At the PET-OMAD-S (machine-learned potential) level, a neutral Sr vacancy (7-fold site) in Sr8In2P (space group P-1) (33-atom cell, from the pure elements) shows a formation energy of 1.25 eV.

According to OFR2, a neutral native Au interstitial in PdAu₃Al (space group C2/m, #12) (30-site supercell, all Δμ = 0 relative to the elemental phases) (remark: doubtful: it includes the strain energy of another functional's geometry) has a formation energy of 2.03 eV.